First-principles data

SrAu5 (P6/mmm), on the lattice of SrPt5
functional: DFT (PBEsol)
lowest optical phonon at the zone centre (negative if imaginary): 30.27 cm⁻¹
resistivity from phonons at 300 K (in the basal plane): 21.54 μΩ cm
resistivity from phonons at 300 K (along c): 8.142 μΩ cm
electron-phonon coupling constant λ: 0.392
electrons' mean free path at 300 K: 10.52 nm

ScZr$_{2}$N$_{3}$ (No. 164)
functional: DFT (PBEsol)
lowest optical phonon at the zone centre (negative if imaginary): 150.6 cm⁻¹